HSE06 ΔSCF on r²SCAN+rVV10 geometries predicts that an N atom (bonded to 2 C and Si) of intact adsorbed SiH(NMe2)3 on clean monoclinic HfO₂(-111) surface (coverage 0.76 per nm²) (remark: its lab check passed, but had no case like this) has a N 1s core ionization energy (relative to the vacuum level of the surface with no adsorbate, calibrated using one experimental peak) of 403.41 eV.

RPBE ΔSCF on r²SCAN+rVV10 geometries gives a surface N atom (bonded to 5 Ti, and to W of the adsorbate; level with the adsorbate-free surface's top heavy atom) beside the adsorbed product of the step WF6 → WF5* + F* on bare TiN(100) (coverage 0.86 per nm²) (remark: its lab check passed, but had no case like this; the program warned about the relaxation's electronic state; the product may have lower forms) an E_B(N 1s) (E_F = 0, calibrated to one experimental line) of 397.84 eV and a N 1s chemical shift referenced to the substrate's own N 1s line of 0.62 eV.